Simulation summary

Calculations on a nitrogen dopant on an oxygen site (N(O)) (site 4 of 4) in Na4CoO4 [P-1] (1 in 16) with DFT-r2SCAN (remark: not the ground state; doubtful: two programs disagree under PBEsol) yield a substitution energy of 4.30 eV.